DFT results

1. InCd₂PN₄ [Pmn2₁, no. 31]: DFT-PBEsol lowest optical phonon at the zone centre (negative if imaginary) 71.77 cm⁻¹